r2SCAN meta-GGA predicts that the HfIrZn (011) surface (Cmcm, #63) has an E$_{vac}$ − E$_{F}$ of 3.88 eV.

r2SCAN meta-GGA gives the Pt$_{2}$Al (012) surface (Pnma, #62) an E$_{vac}$ − E$_{F}$ of 5.00 eV.